According to r²SCAN, a Ga atom (neighbours O at 1.83, 1.84 and 1.86 Å; nearest metal Ga at 3.06 Å; 1.82 Å from the defect) with the most spin in its sphere at an O vacancy (charge +1; the missing O was bonded to 2 In and 1 Ga; nearest metals Ga at 1.8 Å, In at 2.3 Å, In at 2.4 Å, Ga at 3.2 Å and In at 3.4 Å) in a-InGaZnO4 at a low density of 5.24 g/cm³ (remark: a learned potential made the glass; this form is never the stable one in HSE06) has a s-like net spin within the atom's PAW radius of 0.109 electrons, a p-projected spin density integrated over the atomic PAW sphere of 0.103 electrons and a d-orbital spin population in the atom's PAW sphere of 0.008 electrons. At the PBE0-D3(BJ)//ωB97X-D3(BJ) level, the gas-phase dissociative ionization e⁻ + SeMe → Se⁺ + CH3 + 2 e⁻ (remark: not checked against measurements) shows a thermochemical threshold at 0 K of 12.46 eV. At the rev-vdW-DF2 level, the decomposition of surface-bound CHCH2CH2C to surface-bound CCH2CH2C and hydrogen adatom on Ir(211) (remark: not checked against measurements) shows a ΔE_r (each adsorbed species calculated separately) of -0.50 eV. According to transition-state theory on r²SCAN+rVV10, benzaldehyde adsorbed on bare Ru(0001) (1.01 nm² cell) has an activation energy of non-dissociative desorption at 250 °C (Arrhenius) of 3.85 eV, a log10(ν_des / s⁻¹) for desorption of the intact molecule at 250 °C of 19.7, a log10 of the molecular desorption rate constant in s⁻¹ at 150 °C of -26.2, a log10 of the molecular desorption rate constant in s⁻¹ at 250 °C of -17.4, a log10 of the molecular desorption rate constant in s⁻¹ at 350 °C of -11.5 and a log10 of the molecular desorption rate constant in s⁻¹ at 450 °C of -7.2. According to RPBE on rescaled r²SCAN geometries (VASP), Ge_Al at the (111) CTB in Al [No. 225] (relative to its site in the bulk) (remark: not checked against measurements) has a site energy ΔE in a hexagonal (ABA) stacking environment, 0.0 Å from the central plane of the planar defect of -0.052 eV and a site energy at 2.3 Å from the fault center (cubic stacking) of -0.012 eV. According to r²SCAN ΔSCF on r²SCAN+rVV10 geometries, a surface Al atom (bonded to 3 O, and to C of the adsorbate; 0.2 Å below the adsorbate-free surface's top heavy atom) beside reacted AlMe3 (split into C2H6Al (on Al and O) and CH3 (on Al)) on bare a-Al2O3 (coverage 0.90 per nm²) (remark: its lab check passed, but had no case like this; one small patch, and a learned potential made the glass; its calibration, in a metal, may not carry over; other products may be lower) has an Al 2p3/2 BE (vs. E_vac of the adsorbate-free surface, one-point calibration to experiment) of 80.35 eV. At the PBE0-D3(BJ) level, gaseous [Ta(OEt)5]2 shows a minimum Ta-O distance from the central atom to a ligand of 1.894 Å, a longest Ta-O bond length, centre to ligand of 2.152 Å, an intrinsic atomic orbital charge on the central Ta of 1.82 e, a q(Ta) of the central atom from Bader analysis of 3.07 e and an interatomic distance between the two central atoms of 3.471 Å. According to rev-vdW-DF2, the formation of CH3* and SiF3* from SiF3CH3* on (021)-oriented C49-TiSi2 with silicon termination (axis convention a < c < b) (remark: not checked against measurements) has a ΔE_r (each adsorbed species calculated separately) of -0.56 eV. According to HISS, V_O + 2 H near the a-Al2O3/a-InGaZnO4 interface (0.6 Å into the amorphous Al2O3 from interface 1) (remark: one site in one model; a lower structure may be missing; the passivant doesn't stay bonded at the defect; not checked against measurements) has a binding energy of 2 H relative to free atoms (positive = bound), with the Fermi level at the valence band maximum of amorphous InGaZnO4 of 10.97 eV and a total binding energy with respect to 2 isolated H atoms (positive = stable), Fermi level at the middle of the a-InGaZnO4 band gap of 7.42 eV. According to RPBE, interfacial O at coincident Mo(110)/Ru(0001) (one solute atom per 1.05 nm², matched at 15:16 surface cells, rotated by 24.7°, Ru strained by 3% and 0.9%) (remark: the same calculation in r2SCAN missed its lab check; an idealized interface, with no sites tried inside the Ru) has a Rice-Wang change in cleavage work per impurity atom (negative when embrittling), impurity left on the Ru side of the cleaved interface of -2.01 eV. At the rev-vdW-DF2 level, subsurface interstitial F under the Si-terminated tetragonal MoSi2(112) surface (1.2 F atoms/nm², most stable site up to 2.15 Å deep) (remark: a host atom moved far off its site) shows a maximal displacement magnitude among host atoms of 1.20 Å and a host strain energy E_strain of 1.68 eV. According to HSE06 on r²SCAN geometries, an O atom (bonded to 3 In and 1 Zn; 2.77 Å from the defect) at an O vacancy holding one H (charge -1; as H on metal; the missing O was bonded to 3 In; nearest metals In at 1.8 Å, In at 2.0 Å, In at 2.5 Å, Zn at 2.6 Å and In at 3.6 Å) in amorphous In-Ga-Zn-O (In:Ga:Zn = 3:1:1) (remark: such values missed their lab check; a learned potential made the glass; metals trap two of the electrons, and in HSE06 such forms are almost never as stable as charge +1) has an electric quadrupole coupling constant C_Q of the O-17 nucleus of 2.55 MHz. At the harmonic transition-state theory on optB88-vdW//rev-vdW-DF2 level, the reaction SiHI2* → SiI2* + H* on Mo(111) (remark: the same calculation in rev-vdW-DF2 missed its lab check on barriers; the path may rise further; only an estimate, as no saddle converged; further bonds break past the saddle) shows a lg(k_fwd/s⁻¹) at 200 °C of 12.1, a lg(k_fwd/s⁻¹) at 300 °C of 12.2, a lg(k_fwd/s⁻¹) at 400 °C of 12.2 and a 300 °C reverse rate constant per site at unit coverages, log10(k/s⁻¹) of 7.9. At the r²SCAN level, an interstitial H atom near the interface of Al0.25Ga0.75N strained in-plane to GaN(0001) (2.5 Å into the Al0.25Ga0.75N from interface 1, the Ga face, (0001), of GaN against Al0.25Ga0.75N, bonded to 1 Ga + 1 N at charge +1, bonded to 1 Al + 2 Ga at charge -1) (remark: one site in one model; shallow levels aren't counted; its depth differs with its charge) shows a stable charge state q at E_F = E_V (GaN) of 1 e and a stable charge q at the GaN conduction-band edge Fermi level position of -1 e. According to RPBE//rev-vdW-DF2, Mo(HN(CH3)2)(NH) adsorbed on Mo/N-terminated β-Mo2N(001) (remark: the same calculation in rev-vdW-DF2 missed its lab check) has an E_f (vs. Mo(s), CH4(g), NH3(g), H2(g)) of 2.80 eV. At the transition-state theory on HSE06-D3(BJ)//r²SCAN+rVV10 level, the reaction [C5H7O2]* + Ru(PhEt)(Et-chd) → [C5H7O2]Ru(PhEt)* + Et-chd (Ru(PhEt)(Et-chd) = (1-ethyl-1,4-cyclohexadiene)(ethylbenzene)ruthenium) at a full inhibitor layer of acetylacetone (enol) (bound by Hacac + NH2* → C5H7O2* + NH3; 3.4 per nm²) on amorphous Si3N4, surface groups: 4.3 NH2/nm² + 4.3 NH/nm² (1.16 nm² cell, gas at 10 Pa) (remark: not checked against measurements; from a constrained structure, not a true saddle; its edge-sharing tetrahedra may be unusually reactive; one patch of a glass that a learned potential made; the products lie above the transition state; the slab has a lower form; with estimated vibrations) shows a log10 of the reactive sticking probability at 250 °C of -25.1.